{"formula": "non-crystalline InGaZnO4", "case": "Ga atom (bonded to 5 O at 1.93 to 1.97 Å), quenched structure 4, no defects", "xc": "r2SCAN", "remark": "such values missed their lab check; a learned potential made the glass", "C_Q(⁷¹Ga) [MHz]": 16.6, "electric field gradient asymmetry parameter": 0.25}